Crystal, Symmetry, Functional, Mean atomic volume [Å³ per atom]
monoclinic magnesium sesquicarbide, C2/m, vdW-DF2, 11.3